Computed values

1. theta-Al2O3, Mg-on-Al substitution next to H at an interstitial site (Mg(Al)–H(i)), charge -1, spin 1/2, on the Al site with 6 O at a mean 1.93 Å, about C1 symmetry, nucleus: Al with 4 O at 1.77 to 1.79 Å and 1 H at 1.99 Å, 1.99 Å from the atom with the most spin: DD-PBE0 on HSE06 geometries (remark: this charge is never the stable one; the sign means little, as η is near 1) ²⁷Al quadrupolar coupling constant 5.08 MHz
2. amorphous SiO2 with 1.4 free OH per nm², reaction Si* + 4 CH3OH(g) → Si vacancy holding 4 H + Si(OCH3)4(g) at a top Si atom (originally bonded to 4 O), 1.45 nm² cell: r2SCAN+rVV10 (remark: this method missed its lab check on which materials etch; a state may be metastable; another Si also takes a fifth neighbour, which the equation doesn't show; one patch of a glass that a learned potential made; the site is in a strained three-membered ring; the surface is metastable, as it has a lower form) net reaction energy per atom removed -2.61 eV
3. excess nitrogen atom in a-Ti35Si22N43, in one cell, at the highest saddle of the easiest endless path, with nearby atoms Si 1.71, Ti 1.92, Ti 2.15 Å away: r2SCAN (remark: a learned potential made the glass) atoms-in-molecules (AIM) net charge on the N atom -1.97 e, approximate volume change per added N atom 7.8 Å³, cell magnetic moment with N minus without N -2.04 Bohr magnetons, maximum host-atom displacement (Ti atom) 0.56 Å
4. hexagonal La2O3, Zr-on-La substitution next to an O interstitial (Zr(La)–O(i)), charge +2, spin 1/2, about C1 symmetry, nucleus: La with 8 O at 2.30 to 2.88 Å, 2.88 Å from the atom with the most spin: r2SCAN on HSE06 geometries Voronoi spin population of the atom -0.004 electrons
5. amorphous indium-gallium oxide (1:5 In:Ga), O atom (neighbours Ga at 1.83 Å (which has 4 O), Ga at 1.84 Å (4 O), Ga at 1.95 Å (5 O)), defect-free, quenched sample 7: HSE06 ΔSCF on r2SCAN geometries (remark: not checked against measurements; a learned potential made the glass) O 1s binding energy relative to the average for oxygen in the defect-free film 0.47 eV
6. the gas-phase protolysis Ta(CH3O)3(OH)2 + H2O → Ta(CH3O)2(OH)3 + CH3OH: PBE0-D3(BJ)//ωB97X-D3(BJ) (remark: the same calculation in ωB97M-V missed its lab check on transition metals' reaction enthalpies) 298 K reaction enthalpy 8.7 kJ mol⁻¹
7. LiF(100), ligand transfer F* + ZrCl4 → Cl* + ZrFCl3, which hands Cl to a top Li atom (originally bonded to 5 F), 1.18 nm² cell: ωB97M-V//r2SCAN+rVV10 (remark: not checked against measurements) energy of the deepest minimum found relative to the separated reactants -1.21 eV, ΔE_rxn from the most strongly bound state found to the separated products 1.24 eV
8. wurtzite AlN (space group P63mc), B on Al's site next to a vacancy of N, charge 0, spin 1/2, about Cs symmetry, nucleus: N with 1 B at 1.60 Å and 3 Al at 1.90 to 1.94 Å, 1.6 Å from the atom with the most spin: HSE06 smallest-magnitude principal value of the ¹⁴N hyperfine tensor 12.3 MHz, ¹⁴N principal hyperfine coupling constant (middle by magnitude) 12.4 MHz, principal ¹⁴N hyperfine coupling constant of largest magnitude 17.7 MHz, core polarisation term of the ¹⁴N isotropic HFCC -0.92 MHz